Relaxed structures from a DFT study of interstitial Cu near the interface of amorphous SiO2 on amorphous InGaZnO4

They can include metastable forms and reference structures, such as a clean host or a free molecule. Learned potentials proposed many of the starting structures, and made any amorphous part.

A periodic cell (CuGa20In20O150Si35Zn20, charge +1), relaxed in r2SCAN:
246
Lattice="11 0 0 0 11 0 0 0 26.3236" pbc="T T T"
O 6.869 4.492 0.047
Si 9.273 10.066 0.109
O 4.662 10.248 0.078
O 7.578 9.96 0.185
O 6.601 1.877 0.366
O 4.561 3.829 0.411
O 9.706 0.541 0.458
O 1.972 2.243 0.517
Zn 0.449 5.761 0.45
Zn 8.771 2.138 0.552
O 1.566 7.414 0.557
Ga 6.201 0.132 0.694
Cu 2.701 4.096 0.848
O 2.033 10.304 0.8
In 5.421 5.782 0.961
O 9.576 5.99 0.953
O 6.697 7.433 1.149
O 9.988 9.029 1.171
In 8.678 7.525 1.918
Ga 0.943 8.738 1.87
O 1.104 4.639 2.027
O 9.048 3.231 2.129
In 1.876 0.987 2.152
O 6.027 10.803 2.483
Zn 4.598 9.409 2.704
Ga 10.702 3.601 2.792
O 4.52 5.513 2.814
O 2.737 8.469 2.877
O 10.935 7.487 3.089
O 6.04 2.864 3.163
Zn 2.841 4.412 3.161
O 0.725 10.235 3.163
O 0.451 2.006 3.285
O 3.482 10.992 3.313
Zn 7.899 2.457 3.433
O 3.118 2.574 3.571
O 8.159 8.555 3.68
Zn 7.401 10.304 3.826
Ga 5.736 4.532 3.864
Zn 3.712 7.078 3.866
In 5.047 1.24 4.015
O 7.162 5.676 3.966
Zn 0.638 6.02 4.143
O 8.581 0.822 4.227
Ga 2.247 9.873 4.173
O 5.177 8.283 4.309
O 10.409 4.49 4.465
O 2.497 5.726 4.626
In 10.661 0.634 4.659
In 9.96 8.288 4.774
Zn 6.886 7.43 4.923
Ga 2.599 2.161 5.295
O 6.208 10.927 5.278
O 1.757 0.539 5.434
In 8.479 4.927 5.425
O 4.847 4.588 5.488
O 7.32 3.169 5.574
O 2.659 9.003 5.708
O 10.586 9.881 5.82
O 8.723 6.966 5.878
O 4.308 1.863 5.964
O 0.301 7.001 6.01
Zn 5.107 9.354 6.008
O 10.134 1.865 6.319
Ga 3.206 4.969 6.297
In 7.945 1.246 6.351
O 1.911 3.543 6.353
Zn 10.927 3.633 6.371
Ga 1.85 7.681 6.676
Ga 5.698 3.533 6.79
O 6.302 7.946 6.944
O 9.546 4.778 7.29
O 3.005 6.442 7.331
In 2.049 10.544 7.306
Ga 10.037 6.652 7.448
O 8.171 10.549 7.541
O 6.19 1.855 7.636
O 4.271 10.146 7.585
Ga 4.576 0.962 7.72
O 6.684 4.933 7.675
Zn 10.055 9.909 7.702
O 4.048 3.97 7.925
Ga 7.577 8.844 7.924
O 2.809 1.302 8.233
O 1.605 8.677 8.25
O 9.293 8.154 8.269
Zn 10.404 1.698 8.386
Zn 5.765 6.62 8.411
O 0.371 0.043 8.5
O 8.544 2.237 8.467
Ga 2.447 3.073 8.484
Ga 8.001 4.023 8.655
O 0.426 6.195 8.717
O 0.606 3.281 8.775
Ga 6.9 1.445 9.42
In 2.334 6.955 9.429
O 4.384 7.614 9.459
Ga 10.813 4.734 9.633
O 6.883 9.028 9.633
O 5.097 0.689 9.687
In 4.806 9.588 9.792
O 6.675 3.283 9.945
Zn 4.901 4.11 9.902
O 8.982 4.961 9.918
Zn 0.954 9.67 10.044
O 3.192 3.048 10.27
O 6.279 6.061 10.443
O 3.487 5.566 10.597
O 2.879 10.121 10.746
O 10.323 10.332 10.848
O 7.71 0.666 10.871
In 3.166 1.13 10.979
In 8.388 9.59 10.962
O 1.416 8.005 11.095
Ga 7.941 5.841 11.242
O 0.558 4.998 11.305
O 9.768 2.527 11.4
Ga 4.791 6.713 11.356
Zn 2.373 4.26 11.545
O 8.957 7.315 11.668
Ga 10.574 0.907 11.815
O 1.28 1.609 11.938
In 7.744 2.628 11.852
O 4.783 8.495 12.029
O 5.703 2.493 12.345
In 0.165 6.913 12.36
Zn 10.581 3.841 12.586
O 7.613 4.63 12.591
In 2.711 8.938 12.752
O 7.595 9.461 12.883
O 3.6 1.094 13.058
O 4.577 5.705 13.082
O 9.923 0.062 13.391
O 2.202 6.865 13.392
Si 5.106 1.52 13.538
O 2.452 4.165 13.469
Ga 5.767 9.181 13.545
O 5.928 0.118 13.65
O 10.222 5.499 13.612
Zn 8.525 7.872 13.587
O 10.423 8.398 13.678
O 1.369 10.187 13.747
Zn 7.908 0.191 13.78
In 5.966 4.204 13.916
Si 3.121 5.617 13.905
In 1.889 2.006 13.984
O 8.209 2.094 14.015
O 10.851 2.682 14.118
Si 10.833 9.899 14.132
O 6.619 7.713 14.395
O 4.078 9.193 14.507
O 5.102 2.515 14.784
Si 9.469 2.545 14.969
Si 9.762 5.45 15.165
O 8.653 6.645 15.388
O 9.095 4.027 15.52
O 3.436 5.647 15.488
O 6.372 5.268 15.56
Si 6.996 6.71 15.629
O 10.342 10.023 15.687
O 2.076 1.985 15.962
O 0.058 5.693 16.08
Si 4.045 9.665 16.082
O 9.717 1.539 16.203
O 5.368 10.573 16.27
O 2.724 10.483 16.491
O 7.876 10.765 16.462
Si 9.485 -0.001 16.647
O 4.361 3.712 17.047
Si 3.588 5.107 17.015
O 6.656 7.395 17.048
Si 2.444 0.968 17.129
O 4.217 8.43 17.095
Si 6.488 0.167 17.251
O 6.29 1.766 17.404
O 2.084 4.968 17.621
Si 0.566 5.515 17.594
Si 4.929 2.504 17.928
Si 5.262 7.477 17.88
O 3.765 1.383 17.991
O 4.468 6.081 17.972
O 1.248 0.893 18.212
O 9.903 10.735 18.174
O 0.51 6.997 18.251
O 10.57 4.529 18.41
O 6.428 10.506 18.731
Si 10.892 0.696 19.037
O 10.041 2.059 19.23
O 5.722 8.046 19.334
O 5.292 3.078 19.406
O 2.542 8.08 19.588
Si 10.301 3.574 19.686
Si 1.078 7.389 19.697
Si 5.829 9.575 19.907
O 4.297 9.915 20.331
O 3.068 4.085 20.411
O 0.231 0.054 20.473
O 0.095 8.426 20.452
O 0.604 3.516 20.633
Si 4.639 3.841 20.649
O 9.052 4.126 20.584
O 1.225 6.045 20.576
O 5.267 5.322 20.89
Si 3.272 8.787 20.857
Si 1.697 4.593 21.067
Si 0.553 9.726 21.318
O 6.675 9.746 21.268
O 3.963 7.599 21.743
O 2.123 9.554 21.699
O 4.832 2.956 21.994
Si 4.944 6.361 22.086
Si 8.723 3.961 22.157
O 7.427 3.036 22.38
O 6.375 6.964 22.496
O 1.824 4.701 22.674
O 10.773 9.793 22.713
O 8.823 8.032 22.847
Si 6.703 10.351 22.788
O 6.014 0.816 22.862
Si 6.033 2.417 22.923
O 10.032 3.375 22.896
O 8.466 5.394 22.922
O 8.283 10.604 23.103
Si 7.797 6.851 23.206
O 4.287 5.481 23.32
Si 9.378 9.464 23.407
Si 2.86 4.915 23.876
O 6.048 9.374 23.879
O 5.767 2.926 24.446
Si 10.453 3.334 24.456
O 0.588 2.189 24.604
O 2.862 3.47 24.666
O 7.569 6.851 24.828
O 2.355 6.124 24.866
O 2.844 0.685 24.962
O 9.642 9.409 24.997
O 10.839 4.798 25.102
O 2.798 8.924 25.056
Si 2.081 2.117 25.229
O 9.026 3.091 25.238
In 8.678 5.199 25.624
In 6.212 8.399 25.637
Si 2.765 7.44 25.741
Si 3.074 10.326 25.859
Si 5.892 3.214 26.022
O 4.332 7.225 26.197

A periodic cell (CuGa20In20O150Si35Zn20, charge +1), relaxed in r2SCAN:
246
Lattice="11 0 0 0 11 0 0 0 26.3236" pbc="T T T"
Si 9.061 9.96 0.009
O 9.591 0.494 0.125
Cu 0.391 0.174 0.274
O 6.708 1.949 0.401
O 4.631 3.793 0.548
O 1.503 7.558 0.503
Zn 8.779 2.179 0.583
Ga 6.205 0.224 0.695
O 2.249 2.555 0.743
Zn 0.361 5.825 0.665
O 2.114 10.642 0.692
In 5.31 5.844 0.873
O 9.447 6.059 1.016
O 6.451 7.58 1.158
O 9.567 9.104 1.264
Zn 3.003 3.947 2.024
In 8.413 7.519 1.952
Ga 1.129 8.548 2.093
O 9.086 3.155 2.188
O 1.056 4.736 2.207
In 2.077 1.089 2.291
O 6.161 10.758 2.451
O 4.346 5.4 2.688
Zn 4.813 9.305 2.742
O 2.89 8.429 2.834
Ga 10.719 3.572 2.878
O 6.053 2.824 3.15
O 0.054 7.41 3.111
O 0.879 10.176 3.088
O 0.474 1.958 3.297
O 3.639 10.918 3.281
Zn 7.911 2.46 3.524
O 3.183 2.569 3.484
Ga 5.623 4.5 3.774
Zn 3.769 6.961 3.833
O 8.159 8.482 3.77
O 7.086 5.62 3.921
Zn 7.498 10.267 3.872
In 5.14 1.187 4.04
Zn 0.823 5.832 4.032
O 8.634 0.793 4.249
Ga 2.379 9.872 4.175
O 5.221 8.182 4.32
O 10.397 4.455 4.524
In 10.715 0.578 4.676
In 10.005 8.136 4.787
O 2.495 6.09 4.949
Zn 6.89 7.356 5.001
Ga 2.652 2.208 5.235
O 6.23 10.844 5.272
O 1.856 0.53 5.357
O 4.839 4.554 5.445
In 8.442 4.89 5.42
O 7.351 3.089 5.557
O 2.745 8.978 5.697
O 10.688 9.789 5.737
O 4.354 1.874 5.928
O 8.684 6.9 5.895
Zn 5.109 9.293 6.02
O 0.268 6.942 6.068
O 10.192 1.805 6.336
O 1.928 3.552 6.298
Ga 3.246 4.964 6.322
In 8.007 1.205 6.397
Zn 10.93 3.604 6.396
Ga 1.961 7.503 6.515
Ga 5.694 3.468 6.741
O 6.291 7.906 6.983
O 9.513 4.72 7.303
In 2.075 10.452 7.261
O 3.114 6.393 7.45
O 8.27 10.435 7.429
Ga 10.068 6.58 7.492
O 6.205 1.79 7.627
O 6.671 4.877 7.626
Zn 10.136 9.761 7.625
O 4.301 10.125 7.597
Ga 4.568 0.944 7.717
O 4.066 3.885 7.906
Ga 7.598 8.797 7.933
O 1.599 8.581 8.135
O 2.788 1.265 8.15
O 9.298 8.079 8.292
Zn 10.415 1.61 8.391
Zn 5.699 6.582 8.392
O 8.549 2.189 8.468
Ga 2.44 3.026 8.463
O 0.39 10.955 8.458
Ga 8.013 4.001 8.618
O 0.436 6.102 8.743
O 0.597 3.221 8.756
Ga 6.865 1.456 9.439
In 2.318 6.959 9.402
O 4.381 7.631 9.506
O 6.901 9.097 9.621
O 5.062 0.709 9.702
Ga 10.811 4.656 9.665
In 4.812 9.601 9.803
O 6.668 3.29 9.926
Zn 4.881 4.097 9.873
O 8.977 4.923 9.918
Zn 0.95 9.666 10.005
O 3.164 3.027 10.249
O 6.285 6.077 10.412
O 3.501 5.549 10.578
O 2.865 10.127 10.746
O 10.332 10.372 10.839
O 7.692 0.693 10.887
In 3.158 1.13 11.011
In 8.399 9.629 10.958
O 1.393 8.012 11.068
Ga 7.941 5.848 11.21
O 0.555 4.984 11.325
Ga 4.789 6.729 11.325
O 9.774 2.548 11.409
Zn 2.38 4.264 11.532
O 8.958 7.317 11.659
Ga 10.583 0.93 11.829
In 7.744 2.659 11.844
O 1.283 1.633 11.967
O 4.783 8.513 12.029
O 5.698 2.523 12.343
In 0.145 6.924 12.341
Zn 10.575 3.861 12.613
O 7.61 4.657 12.582
In 2.7 8.945 12.731
O 7.59 9.478 12.87
O 3.598 1.122 13.083
O 4.572 5.737 13.078
O 9.92 0.077 13.394
O 2.189 6.881 13.373
Si 5.109 1.551 13.541
O 2.459 4.181 13.462
Ga 5.758 9.21 13.534
O 5.931 0.146 13.639
O 10.226 5.525 13.636
Zn 8.51 7.883 13.572
O 10.407 8.411 13.675
O 1.363 10.185 13.74
Zn 7.908 0.21 13.768
In 5.96 4.238 13.902
Si 3.115 5.641 13.894
In 1.895 2.053 14.007
O 8.209 2.116 14.009
O 10.848 2.708 14.137
Si 10.829 9.908 14.128
O 6.607 7.752 14.401
O 4.061 9.233 14.49
O 5.108 2.548 14.786
Si 9.457 2.572 14.972
Si 9.744 5.477 15.18
O 8.633 6.671 15.394
O 9.072 4.051 15.524
O 3.402 5.672 15.484
O 6.348 5.302 15.553
Si 6.977 6.742 15.629
O 10.348 10.048 15.688
O 2.056 2.036 15.991
O 0.017 5.713 16.127
Si 4.027 9.713 16.06
O 9.712 1.572 16.21
O 5.352 10.621 16.241
O 7.871 10.798 16.418
O 2.714 10.536 16.489
Si 9.48 0.028 16.632
Si 3.56 5.138 17.012
Si 2.436 1.012 17.148
O 4.356 3.757 17.059
O 6.632 7.42 17.052
O 4.2 8.479 17.073
Si 6.485 0.212 17.205
O 6.288 1.808 17.37
O 2.061 4.974 17.631
Si 0.546 5.538 17.631
Si 4.936 2.542 17.921
Si 5.23 7.522 17.866
O 3.764 1.426 18.001
O 4.42 6.135 17.965
O 1.243 0.919 18.242
O 9.879 10.778 18.166
O 0.524 7.027 18.279
O 10.548 4.578 18.486
O 6.44 10.549 18.683
Si 10.872 0.719 19.045
O 10.039 2.091 19.276
O 5.684 8.11 19.317
O 5.34 3.104 19.398
O 2.55 8.193 19.572
Si 10.299 3.602 19.749
Si 1.137 7.409 19.708
Si 5.828 9.644 19.865
O 4.309 10.029 20.308
O 3.081 3.922 20.442
O 0.175 0.032 20.47
O 1.405 6.043 20.521
O 0.137 8.381 20.533
Si 4.673 3.853 20.644
O 0.606 3.546 20.683
O 9.085 4.136 20.717
O 5.145 5.398 20.816
Si 3.284 8.902 20.837
Si 1.759 4.576 21.065
O 6.7 9.823 21.209
Si 0.55 9.734 21.338
O 4.001 7.727 21.713
O 2.131 9.646 21.7
O 4.998 3.056 22.014
Si 4.945 6.455 22.016
Si 8.816 3.956 22.299
O 6.439 6.948 22.345
O 7.578 2.966 22.555
O 1.882 4.74 22.667
O 10.764 9.804 22.738
O 8.859 7.974 22.777
Si 6.668 10.353 22.754
O 6.032 0.837 22.897
Si 6.11 2.436 22.992
O 10.172 3.472 23.038
O 8.457 5.373 23.085
Si 7.776 6.865 23.193
O 8.242 10.52 23.16
O 4.317 5.654 23.311
Si 9.366 9.394 23.39
O 5.9 9.337 23.727
Si 2.857 5.174 23.857
O 5.772 2.932 24.507
Si 10.56 3.508 24.612
O 2.248 6.484 24.623
O 2.929 3.858 24.82
O 7.474 6.967 24.801
O 0.735 2.429 24.91
O 3.011 1.063 25.011
O 2.766 9.19 25.028
O 9.601 9.234 24.987
O 10.874 5.005 25.207
Si 2.281 2.495 25.44
O 9.129 3.217 25.354
In 6.038 8.48 25.547
In 8.669 5.334 25.597
Si 2.667 7.666 25.641
Si 3.166 10.608 25.757
Si 5.942 3.271 26.075
O 4.21 7.322 26.11
O 7.413 10.046 26.247
O 6.858 4.616 26.318
O 4.701 10.399 26.306

A periodic cell (CuGa20In20O150Si35Zn20, charge +3), relaxed in r2SCAN:
246
Lattice="11 0 0 0 11 0 0 0 26.3236" pbc="T T T"
O 6.738 4.559 0.027
O 4.711 10.343 0.029
O 7.583 10.029 0.127
Si 9.25 10.113 0.103
O 9.594 0.673 0.421
O 6.56 1.925 0.409
O 4.455 3.75 0.547
O 1.464 7.527 0.499
Zn 0.359 5.826 0.58
Ga 6.223 0.163 0.739
Cu 0.202 1.591 0.664
Zn 8.508 2.3 0.657
O 1.986 2.454 0.684
O 2.091 10.58 0.782
In 5.299 5.857 0.921
O 9.445 6.108 0.927
O 6.481 7.595 1.188
O 9.916 9.144 1.237
In 8.511 7.619 1.864
Ga 0.908 8.659 1.945
Zn 2.929 3.929 2.009
O 8.944 3.324 2.211
O 1.022 4.727 2.154
In 2.175 0.934 2.373
O 6.135 10.734 2.501
O 0.236 1.808 2.749
O 4.314 5.372 2.697
Zn 4.802 9.246 2.728
Ga 10.65 3.599 2.811
O 2.818 8.394 2.78
O 10.996 7.428 3.084
O 0.856 10.182 3.149
O 5.967 2.78 3.169
O 3.667 10.837 3.428
O 3.002 2.559 3.465
Zn 7.853 2.506 3.557
O 8.161 8.486 3.694
Ga 5.579 4.47 3.792
Zn 3.713 6.945 3.801
O 7.042 5.576 3.937
Zn 7.529 10.264 3.866
Zn 0.816 5.857 3.958
In 5.19 1.107 4.112
Ga 2.362 9.689 4.12
O 8.62 0.83 4.201
O 5.176 8.161 4.342
O 10.435 4.406 4.498
In 10.696 0.587 4.584
In 9.978 8.134 4.78
O 2.451 6.092 4.947
Zn 6.87 7.335 4.949
O 1.744 0.613 5.333
Ga 2.654 2.213 5.271
O 6.316 10.809 5.335
In 8.449 4.878 5.392
O 4.792 4.516 5.456
O 7.337 3.084 5.557
O 2.654 8.987 5.732
O 10.523 9.84 5.719
O 4.339 1.832 5.925
O 8.645 6.893 5.853
Zn 5.122 9.271 6.043
O 0.226 6.964 6.08
O 10.173 1.819 6.278
O 1.928 3.56 6.33
Ga 3.218 4.984 6.324
In 7.996 1.185 6.383
Zn 10.933 3.617 6.404
Ga 1.908 7.504 6.55
Ga 5.684 3.481 6.765
O 6.29 7.907 6.995
In 2.047 10.486 7.227
O 9.501 4.729 7.287
O 3.076 6.402 7.457
Ga 10.033 6.59 7.496
O 6.195 1.802 7.625
O 6.659 4.88 7.644
Zn 10.082 9.797 7.619
O 4.278 10.12 7.581
O 8.21 10.512 7.594
Ga 4.572 0.93 7.74
O 4.066 3.895 7.92
Ga 7.566 8.818 7.958
O 2.789 1.264 8.168
O 1.581 8.617 8.173
Zn 10.41 1.633 8.347
O 9.271 8.097 8.274
Zn 5.699 6.585 8.401
O 0.366 10.978 8.44
O 8.557 2.203 8.459
Ga 2.441 3.034 8.465
Ga 8.005 4.006 8.617
O 0.591 3.23 8.749
O 0.409 6.122 8.748
Ga 6.9 1.425 9.417
In 2.302 6.955 9.415
O 4.368 7.617 9.511
O 5.091 0.681 9.7
Ga 10.8 4.664 9.659
O 6.88 9.04 9.666
In 4.797 9.582 9.807
O 6.676 3.256 9.936
Zn 4.89 4.1 9.868
O 8.964 4.93 9.918
Zn 0.942 9.636 9.958
O 3.171 3.022 10.254
O 6.249 6.033 10.421
O 3.469 5.548 10.583
O 2.849 10.114 10.736
O 10.335 10.345 10.811
O 7.72 0.677 10.903
In 3.14 1.115 10.979
In 8.413 9.562 10.96
O 1.37 8.016 11.076
Ga 7.919 5.853 11.204
O 0.538 4.974 11.326
Ga 4.762 6.719 11.331
O 9.781 2.538 11.396
Zn 2.371 4.254 11.531
O 8.923 7.331 11.665
Ga 10.581 0.907 11.8
In 7.753 2.674 11.831
O 1.274 1.618 11.95
O 4.762 8.504 12.04
O 5.709 2.517 12.366
In 0.147 6.913 12.358
Zn 10.577 3.851 12.613
O 7.608 4.66 12.581
In 2.682 8.948 12.738
O 7.579 9.469 12.889
O 3.597 1.097 13.056
O 4.552 5.723 13.077
O 9.89 0.057 13.357
O 2.176 6.876 13.374
Si 5.096 1.524 13.534
O 2.434 4.172 13.459
O 10.212 5.512 13.626
Zn 8.495 7.872 13.601
Ga 5.726 9.187 13.553
O 5.93 0.13 13.651
Zn 7.902 0.209 13.73
O 10.386 8.405 13.67
O 1.333 10.195 13.734
In 5.955 4.257 13.888
Si 3.094 5.629 13.901
In 1.882 2.035 13.981
O 8.189 2.1 13.997
O 10.826 2.685 14.121
Si 10.801 9.904 14.129
O 6.596 7.719 14.382
O 4.043 9.232 14.505
O 5.089 2.556 14.758
Si 9.437 2.56 14.968
Si 9.734 5.463 15.176
O 8.621 6.663 15.38
O 9.046 4.041 15.499
O 3.395 5.663 15.485
O 6.342 5.285 15.557
Si 6.965 6.729 15.638
O 10.307 10.05 15.676
O 2.113 2.046 15.953
O 0.005 5.692 16.117
Si 4.009 9.71 16.084
O 9.694 1.564 16.202
O 5.333 10.621 16.255
O 7.848 10.795 16.437
O 2.692 10.537 16.495
Si 9.454 0.025 16.644
Si 3.547 5.131 17.019
O 6.611 7.42 17.044
Si 2.43 1.022 17.139
O 4.352 3.751 17.05
O 4.183 8.475 17.092
Si 6.465 0.207 17.23
O 6.266 1.806 17.377
O 2.045 4.966 17.626
Si 0.534 5.545 17.629
Si 4.92 2.545 17.938
Si 5.217 7.516 17.883
O 3.746 1.43 18.009
O 4.414 6.124 17.97
O 1.198 0.99 18.181
O 0.53 7.049 18.238
O 9.875 10.789 18.172
O 10.525 4.605 18.491
O 6.423 10.55 18.708
Si 10.859 0.76 19.031
O 10.003 2.116 19.267
O 5.691 8.1 19.328
O 5.31 3.115 19.41
O 2.556 8.158 19.586
Si 1.105 7.439 19.683
Si 10.269 3.624 19.752
Si 5.825 9.632 19.891
O 4.305 10.002 20.332
O 0.235 0.094 20.444
O 3.057 4.035 20.399
O 1.287 6.074 20.522
O 0.112 8.45 20.464
Si 4.636 3.877 20.645
O 0.581 3.556 20.684
O 9.052 4.157 20.721
O 5.196 5.387 20.862
Si 3.279 8.872 20.855
Si 1.712 4.621 21.042
O 6.694 9.809 21.243
Si 0.555 9.773 21.3
O 3.996 7.702 21.745
O 2.122 9.624 21.702
O 4.877 3.039 22.012
Si 4.955 6.443 22.056
Si 8.753 3.989 22.294
O 6.436 6.97 22.414
O 7.458 3.079 22.569
O 1.848 4.773 22.645
O 10.756 9.866 22.687
Si 6.68 10.391 22.769
O 6.008 0.861 22.877
O 8.858 8.056 22.933
Si 6.017 2.458 22.982
O 10.081 3.404 23.036
O 8.491 5.421 23.109
Si 7.784 6.908 23.248
O 8.249 10.616 23.161
O 4.305 5.616 23.336
Si 9.393 9.518 23.422
Si 2.833 5.133 23.844
O 5.973 9.388 23.806
O 5.646 2.918 24.509
Si 10.455 3.443 24.601
O 2.825 3.743 24.737
O 2.253 6.394 24.701
O 0.595 2.282 24.949
O 7.453 6.95 24.859
O 9.738 9.53 25.012
O 2.975 0.977 25.055
O 2.757 9.139 25.075
O 10.843 4.897 25.208
Si 2.217 2.394 25.363
O 9.026 3.177 25.363
In 8.579 5.284 25.603
In 6.064 8.489 25.595
Si 2.663 7.617 25.678
Si 3.127 10.531 25.855
Si 5.776 3.241 26.076
O 4.213 7.303 26.155

A periodic cell (CuGa20In20O150Si35Zn20, charge +2, net moment 1 μB), relaxed in r2SCAN:
246
Lattice="11 0 0 0 11 0 0 0 26.3236" pbc="T T T"
O 6.737 4.561 0.025
O 4.715 10.355 0.003
O 7.577 10.05 0.113
Si 9.244 10.116 0.104
O 9.605 0.68 0.395
O 6.549 1.928 0.401
O 4.447 3.762 0.533
O 1.47 7.532 0.509
Cu 0.205 1.612 0.65
Zn 0.366 5.825 0.585
Ga 6.213 0.168 0.74
Zn 8.493 2.294 0.654
O 1.99 2.462 0.675
O 2.099 10.612 0.769
In 5.307 5.863 0.934
O 9.454 6.104 0.924
O 6.517 7.578 1.168
O 9.898 9.153 1.244
In 8.537 7.611 1.884
Zn 2.917 3.947 2.026
Ga 0.929 8.637 1.986
O 1.012 4.728 2.15
O 8.929 3.322 2.199
In 2.179 0.942 2.373
O 6.128 10.727 2.495
O 0.22 1.805 2.671
O 4.305 5.377 2.695
Ga 10.636 3.6 2.802
O 2.79 8.412 2.808
Zn 4.785 9.261 2.765
O 5.954 2.78 3.149
O 10.969 7.417 3.088
O 0.847 10.194 3.132
O 3.668 10.845 3.427
O 2.975 2.569 3.466
Zn 7.845 2.505 3.558
O 8.153 8.48 3.702
Ga 5.569 4.464 3.795
Zn 3.692 6.952 3.814
O 7.034 5.566 3.93
Zn 7.519 10.254 3.873
Zn 0.781 5.847 4.003
In 5.199 1.11 4.118
O 8.616 0.817 4.176
Ga 2.336 9.74 4.157
O 5.169 8.148 4.34
O 10.415 4.387 4.488
In 10.682 0.572 4.577
In 9.962 8.125 4.803
O 2.445 6.07 4.938
Zn 6.859 7.321 4.959
O 1.75 0.586 5.293
Ga 2.648 2.202 5.28
O 6.3 10.791 5.326
In 8.424 4.864 5.411
O 7.324 3.06 5.534
O 4.784 4.51 5.454
O 2.662 8.971 5.732
O 10.584 9.816 5.713
O 8.63 6.879 5.845
O 4.34 1.834 5.911
O 0.224 6.929 6.067
Zn 5.112 9.257 6.057
O 10.174 1.802 6.255
O 1.912 3.555 6.31
Ga 3.208 4.972 6.328
In 8.008 1.189 6.397
Zn 10.924 3.591 6.424
Ga 1.897 7.497 6.563
Ga 5.663 3.469 6.773
O 6.285 7.891 6.994
In 2.034 10.462 7.241
O 9.501 4.715 7.274
O 3.072 6.392 7.455
Ga 10.047 6.56 7.509
O 8.241 10.462 7.508
O 6.182 1.784 7.616
O 6.669 4.869 7.609
Zn 10.107 9.764 7.625
O 4.263 10.109 7.585
Ga 4.555 0.917 7.746
O 4.051 3.883 7.916
Ga 7.573 8.801 7.952
O 2.766 1.273 8.089
O 1.558 8.587 8.159
O 9.275 8.068 8.258
Zn 10.396 1.606 8.379
O 8.544 2.194 8.432
Zn 5.708 6.582 8.423
O 0.366 10.964 8.437
Ga 2.427 3.02 8.476
Ga 7.993 3.994 8.622
O 0.576 3.216 8.739
O 0.423 6.087 8.743
Ga 6.858 1.439 9.423
In 2.302 6.951 9.426
O 4.361 7.617 9.513
O 6.882 9.064 9.646
O 5.047 0.691 9.69
Ga 10.799 4.644 9.678
In 4.796 9.582 9.837
O 6.658 3.272 9.915
Zn 4.869 4.08 9.9
O 8.964 4.933 9.898
Zn 0.936 9.656 10.01
O 3.146 3.004 10.252
O 6.268 6.058 10.414
O 3.489 5.529 10.586
O 2.849 10.123 10.753
O 10.32 10.375 10.826
O 7.68 0.681 10.868
In 3.143 1.12 11.049
In 8.389 9.623 10.976
O 1.38 8.004 11.078
Ga 7.931 5.841 11.214
O 0.544 4.973 11.33
Ga 4.774 6.713 11.341
O 9.754 2.542 11.399
Zn 2.366 4.248 11.546
O 8.943 7.313 11.661
Ga 10.568 0.926 11.834
In 7.722 2.631 11.853
O 1.266 1.637 11.975
O 4.77 8.507 12.034
O 5.672 2.508 12.333
In 0.137 6.917 12.356
Zn 10.542 3.856 12.613
O 7.597 4.638 12.572
In 2.689 8.935 12.756
O 7.582 9.476 12.885
O 3.583 1.117 13.11
O 4.565 5.731 13.084
O 9.905 0.069 13.393
O 2.181 6.873 13.379
O 2.453 4.176 13.471
Ga 5.747 9.203 13.546
O 5.919 0.141 13.645
Si 5.1 1.546 13.55
O 10.199 5.521 13.631
Zn 8.499 7.877 13.581
O 10.396 8.407 13.681
O 1.351 10.184 13.743
Zn 7.895 0.195 13.818
In 5.962 4.236 13.914
Si 3.108 5.635 13.905
In 1.874 2.058 14.018
O 8.194 2.108 14.013
O 10.829 2.706 14.135
Si 10.817 9.905 14.134
O 6.596 7.742 14.404
O 4.055 9.225 14.506
O 5.122 2.546 14.791
Si 9.441 2.571 14.976
Si 9.729 5.474 15.181
O 8.625 6.671 15.401
O 9.053 4.05 15.524
O 3.4 5.673 15.493
O 6.341 5.3 15.565
Si 6.968 6.741 15.639
O 10.338 10.048 15.694
O 2.068 2.052 15.993
O 0.014 5.703 16.113
Si 4.021 9.712 16.076
O 9.704 1.573 16.213
O 5.348 10.618 16.258
O 7.865 10.799 16.425
O 2.708 10.541 16.492
Si 9.474 0.03 16.641
Si 3.555 5.14 17.022
Si 2.435 1.02 17.146
O 4.349 3.757 17.065
O 6.624 7.424 17.059
O 4.192 8.483 17.096
Si 6.481 0.209 17.223
O 6.284 1.806 17.39
O 2.052 4.983 17.636
Si 0.541 5.558 17.62
Si 4.928 2.542 17.928
Si 5.227 7.521 17.88
O 3.76 1.425 18.01
O 4.418 6.133 17.979
O 1.232 0.945 18.228
O 0.532 7.063 18.233
O 9.874 10.795 18.178
O 10.532 4.623 18.495
O 6.448 10.545 18.703
Si 10.867 0.754 19.038
O 10.027 2.124 19.262
O 5.691 8.103 19.335
O 5.318 3.112 19.408
O 2.564 8.183 19.574
Si 10.28 3.631 19.743
Si 1.119 7.452 19.67
Si 5.84 9.636 19.883
O 4.322 10.017 20.334
O 3.061 4.023 20.409
O 0.198 0.096 20.472
O 1.319 6.089 20.508
O 0.124 8.451 20.468
Si 4.643 3.872 20.638
O 0.582 3.577 20.689
O 9.055 4.15 20.716
Si 3.29 8.889 20.843
O 5.192 5.387 20.858
Si 1.722 4.634 21.036
O 6.707 9.813 21.239
Si 0.559 9.775 21.306
O 3.999 7.711 21.736
O 2.133 9.643 21.691
O 4.89 3.037 22.008
Si 4.955 6.449 22.045
Si 8.761 3.984 22.289
O 6.441 6.968 22.4
O 7.47 3.071 22.571
O 1.845 4.803 22.64
O 10.779 9.842 22.708
Si 6.696 10.389 22.765
O 6.021 0.858 22.887
O 8.862 8.051 22.923
Si 6.026 2.457 22.981
O 10.088 3.399 23.036
O 8.497 5.418 23.096
O 8.269 10.615 23.149
Si 7.787 6.904 23.236
O 4.305 5.627 23.33
Si 9.401 9.508 23.424
Si 2.833 5.147 23.84
O 5.998 9.379 23.802
O 5.649 2.927 24.503
Si 10.452 3.446 24.603
O 2.816 3.746 24.717
O 2.263 6.401 24.712
O 7.456 6.944 24.845
O 2.976 0.986 25.032
O 0.583 2.275 24.974
O 9.727 9.514 25.016
O 2.754 9.145 25.076
O 10.85 4.898 25.204
Si 2.221 2.401 25.358
O 9.025 3.182 25.365
In 8.576 5.289 25.608
In 6.082 8.492 25.599
Si 2.669 7.627 25.691
Si 3.13 10.544 25.844
Si 5.77 3.249 26.073
O 4.219 7.318 26.168
